Calculated properties

Crystal, Symmetry, Case, Theory, Remark, Result
Bi2Te3-type In2Te3, "R-3m, #166", -, r2SCAN-L, -, density of states N(E) averaged over approximately EF ± 0.4 eV 0.322 states/eV per atom
trigonal Mg3Cu2Zn2P4, "P-3m1, #164", "neutral P vacancy (7-fold site), supercell of 33 atoms", r2SCAN+D3(BJ)-ATM, -, density of states N(E) averaged over approximately EF ± 0.4 eV 0.143 states/eV per atom
cubic CrFe4Rh, "F-43m, #216", "Pd substitutional on Rh, 1 out of 4", GGA-PBEsol, doubtful, density of states N(E) averaged over approximately EF ± 0.4 eV 0.927 states/eV per atom; spin polarization ratio near the Fermi energy 4.83 %; net spin magnetic moment per cell 22.09 μ_B; maximum local spin moment 2.218 μ_B
orthorhombic Pt4LiCu11, "Ama2, #40", well-separated dopants, r2SCAN meta-GGA, -, density of states N(E) averaged over approximately EF ± 0.4 eV 0.419 states/eV per atom; pair interaction energy (negative = attractive) 0.020 eV
rhombohedral Ba2IrCu, "R3m, #160", "neutral Cu-on-Ir antisite defect, supercell of 28 atoms", TASK, -, density of states N(E) averaged over approximately EF ± 0.4 eV 0.527 states/eV per atom
tetragonal BaMg2AuAg, "I4mm, #107", "K substitutional on Ba, 1 out of 5", r2SCAN meta-GGA, -, density of states N(E) averaged over approximately EF ± 0.4 eV 0.479 states/eV per atom
orthorhombic LaPd2GeSb, "Cmme, #67", -, HSE06 hybrid DFT, -, density of states N(E) averaged over approximately EF ± 0.4 eV 0.337 states/eV per atom
Mo2Ru3Si3Ge2, P2/m, "neutral Si vacancy (next to 2 Ge, 4 Mo, 4 Ru and 4 Si), 30-atom cell", GGA-PBEsol, -, density of states N(E) averaged over approximately EF ± 0.4 eV 0.627 states/eV per atom
triclinic La8AuZn2, "P-1, #2", -, HSE06 hybrid DFT, -, density of states N(E) averaged over approximately EF ± 0.4 eV 0.852 states/eV per atom
B2 TiRu, Pm-3m, "Hf substituting for Ru, 1 in 16", HSE06 hybrid DFT, -, density of states N(E) averaged over approximately EF ± 0.4 eV 0.359 states/eV per atom
tetragonal HfZrPd2Cu2Al2, "P-4m2, #115", "neutral Al-on-Cu antisite defect, supercell of 32 atoms", HSEsol, -, density of states N(E) averaged over approximately EF ± 0.4 eV 0.219 states/eV per atom
tetragonal SrMg2Y, "P4/mmm, #123", -, r2SCAN+SOC, -, density of states N(E) averaged over approximately EF ± 0.4 eV 0.872 states/eV per atom
α-TiAu, -, "Zn substitutional on Ti, 1 out of 16", GGA-PBEsol, -, density of states N(E) averaged over approximately EF ± 0.4 eV 0.674 states/eV per atom
hexagonal UCuSb, "P63/mmc, #194", -, GGA-PBEsol, -, density of states N(E) averaged over approximately EF ± 0.4 eV 1.506 states/eV per atom; spin polarization ratio near the Fermi energy 31.39 %; maximum local spin moment 1.943 μ_B
monoclinic Ti5Nb3CN7, "Cm, #8", "W substitutional on Nb (site 2 of 2), 1 out of 6", r2SCAN+SOC, -, density of states N(E) averaged over approximately EF ± 0.4 eV 0.389 states/eV per atom
Ti2AlN, P63/mmc, "Ag substituting for Al, 12.5% Ag", HSE06 hybrid DFT, -, density of states N(E) averaged over approximately EF ± 0.4 eV 0.338 states/eV per atom
orthorhombic ZrTaNbMoS8, "Pmm2, #25", -, HSE06+D3(BJ), -, density of states N(E) averaged over approximately EF ± 0.4 eV 0.203 states/eV per atom; spin polarization ratio near the Fermi energy 29.91 %; maximum local spin moment 0.445 μ_B; mixing enthalpy with respect to Pmm2 ZrTa2MoS8 and Pmm2 ZrNb2MoS8 0.933 meV atom⁻¹
Pt2AgS4, I41/amd, -, DFT-LDA, -, density of states N(E) averaged over approximately EF ± 0.4 eV 0.519 states/eV per atom
tetragonal YFeIn5, "P4/mmm, #123", -, r2SCAN meta-GGA, -, density of states N(E) averaged over approximately EF ± 0.4 eV 0.374 states/eV per atom; maximum local spin moment 2.592 μ_B
tetragonal Ca2LaCu, "P4mm, #99", "neutral Cu-on-La antisite defect, supercell of 32 atoms", GGA-PBEsol, -, density of states N(E) averaged over approximately EF ± 0.4 eV 1.074 states/eV per atom
tetragonal CoSn2, "I4/mcm, #140", "Au substitutional on Co, 1 out of 8", SOGGA11, -, density of states N(E) averaged over approximately EF ± 0.4 eV 0.513 states/eV per atom
L11 PtCu, -, "Mg substitutional on Pt, 1 out of 16", HISS, -, density of states N(E) averaged over approximately EF ± 0.4 eV 0.332 states/eV per atom
orthorhombic Ba7Al4Ge9, "Fmm2, #42", "Cd substitutional on Al (4-fold site), 1 out of 8", r2SCAN meta-GGA, -, density of states N(E) averaged over approximately EF ± 0.4 eV 0.297 states/eV per atom
Au7AgIn6Sn2, Pmm2, "Zn substituting for Sn (next to 2 Ag and 5 Au), 1 in 4", GGA-PBEsol, -, density of states N(E) averaged over approximately EF ± 0.4 eV 0.312 states/eV per atom